Computed values

1. gas-phase insertion pathway from MoO2Cl2 + GeH2 to MoO2(GeH2Cl)Cl: transition-state theory with Eckart tunneling on PBE0-D3(BJ)//ωB97X-D3(BJ) (remark: the same calculation in ωB97M-V missed its lab check on rates; in ωB97M-V at 300 °C it's limited by collisions, so only an upper bound; overstated, as the saddle lies below the reactants; may be far slower at low pressure) decadic logarithm of the reaction rate constant in cm³ per molecule per second at 100 °C in the high-pressure limit -9.5, decadic logarithm of the reaction rate constant in cm³ per molecule per second at 200 °C in the high-pressure limit -9.5, decadic logarithm of the reaction rate constant in cm³ per molecule per second at 300 °C in the high-pressure limit -9.4, decadic logarithm of the reaction rate constant in cm³ per molecule per second at 400 °C in the high-pressure limit -9.4
2. gas-phase abstraction Ru(cod)(CO)3 + CH3 → Ru(cyclo[CH2CH2CHCHCH2CHCHCH])(CO)3 + CH4, cod: 1,5-cyclooctadiene: transition-state theory with Eckart tunneling on ωB97M-V//ωB97X-D3(BJ) (remark: not checked against measurements) decadic logarithm of the reaction rate constant in cm³ per molecule per second at 100 °C in the high-pressure limit -17.4, decadic logarithm of the reaction rate constant in cm³ per molecule per second at 200 °C in the high-pressure limit -16.6, decadic logarithm of the reaction rate constant in cm³ per molecule per second at 300 °C in the high-pressure limit -16.0, decadic logarithm of the reaction rate constant in cm³ per molecule per second at 400 °C in the high-pressure limit -15.6
3. gas-phase reaction HfCpCl3 + Si(NH2)(OSiH3)3 → Hf(NHSi(OSiH3)3)CpCl2 + HCl, second reactant: a molecular model of an amino group on oxide; surface modeled: silicon oxynitride: transition-state theory with Eckart tunneling on r²SCAN-D4//ωB97X-D3(BJ) (remark: not checked against measurements; another of the model's groups binds in the highest saddle, which may lie too low) decadic logarithm of the reaction rate constant in cm³ per molecule per second at 100 °C in the high-pressure limit -24.6, decadic logarithm of the reaction rate constant in cm³ per molecule per second at 200 °C in the high-pressure limit -23.4, decadic logarithm of the reaction rate constant in cm³ per molecule per second at 300 °C in the high-pressure limit -22.6, decadic logarithm of the reaction rate constant in cm³ per molecule per second at 400 °C in the high-pressure limit -22.0
4. gas-phase proton-transfer reaction GeH3I + HI → GeH2I2 + H2: transition-state theory with Eckart tunneling on ωB97M-V//ωB97X-D3(BJ) (remark: this method missed its lab check on rates) decadic logarithm of the reaction rate constant in cm³ per molecule per second at 100 °C in the high-pressure limit -34.6, decadic logarithm of the reaction rate constant in cm³ per molecule per second at 200 °C in the high-pressure limit -30.0, decadic logarithm of the reaction rate constant in cm³ per molecule per second at 300 °C in the high-pressure limit -27.0, decadic logarithm of the reaction rate constant in cm³ per molecule per second at 400 °C in the high-pressure limit -24.8